Calculated properties

Task: estimate the GGA-PBE result for a neutral Hf-on-Os antisite in HfOs in R-3m, rhombohedral (32-atom supercell at +2% (111) epitaxial strain).
Answer: D(E) averaged from about 0.4 eV below to about 0.4 eV above EF 0.369 states/eV per atom

Task: estimate the GGA-PBE result for a neutral Zn-on-Pd antisite (next to 3 La, 3 Pd and 6 Zn) in LaPd5YZn5 in P3m1, trigonal (36-atom supercell).
Answer: D(E) averaged from about 0.4 eV below to about 0.4 eV above EF 0.427 states/eV per atom

Q: What does GGA-PBE give for a neutral Ni-on-Lu antisite in AlLuNiRe in F-43m, cubic (32-atom supercell)?
A: The D(E) averaged from about 0.4 eV below to about 0.4 eV above EF is 0.802 states/eV per atom.

Q: What does GGA-PBE give for a neutral missing Al atom in Al2CHf6N in C2/m, monoclinic (30-atom supercell)?
A: The D(E) averaged from about 0.4 eV below to about 0.4 eV above EF is 0.598 states/eV per atom.

Task: estimate the GGA-PBE result for Ta at the Ru position in Cl2F6RuV in Fm-3m, cubic (site fraction 1/4) (remark: doubtful: the cells may be in different spin or electronic states, so their differences needn't come from the stated change).
Answer: D(E) averaged from about 0.4 eV below to about 0.4 eV above EF 1.146 states/eV per atom and cell spin magnetic moment 4.246 Bohr magnetons

Q: What does GGA-PBE give for P substituting for C (next to 3 Nb and 3 Ti) in NbTi3C4 in R-3m (6.25% P)?
A: The D(E) averaged from about 0.4 eV below to about 0.4 eV above EF is 0.263 states/eV per atom.

Task: estimate the GGA-PBEsol result for Al in I4/mmm, tetragonal.
Answer: D(E) averaged from about 0.4 eV below to about 0.4 eV above EF 0.395 states/eV per atom

Task: estimate the GGA-PBE result for a neutral Al interstitial in AlInNSb in R3m, rhombohedral (28-atom supercell).
Answer: D(E) averaged from about 0.4 eV below to about 0.4 eV above EF 0.224 states/eV per atom

Task: estimate the rev-vdW-DF2 result for a neutral Mo-on-S antisite (next to 3 Mo) in MoS4Zr in P-6m2, hexagonal (24-atom supercell) (remark: doubtful: the average over energy may be far from the value at the Fermi level itself, and can even change the other way).
Answer: D(E) averaged from about 0.4 eV below to about 0.4 eV above EF 0.498 states/eV per atom

Q: What does GGA-PBE give for a neutral Ti-on-Hf antisite in HfSi4Ti in P2/c, monoclinic (24-atom supercell)?
A: The D(E) averaged from about 0.4 eV below to about 0.4 eV above EF is 0.349 states/eV per atom.

Q: What does r²SCAN give for a neutral Cr interstitial in ThCr2Si2 in I4/mmm (25-atom cell) (remark: doubtful)?
A: The D(E) averaged from about 0.4 eV below to about 0.4 eV above EF is 0.514 states/eV per atom, the electron spin polarization in an energy window around EF is -2.66 %, the cell spin magnetic moment is 0.586 Bohr magnetons and the maximum site-projected spin moment is 2.678 Bohr magnetons.

Task: estimate the GGA-PBEsol result for a neutral missing B atom (site 1 of 2) in B4MgSc in Pmmm, orthorhombic (24-atom supercell).
Answer: D(E) averaged from about 0.4 eV below to about 0.4 eV above EF 0.294 states/eV per atom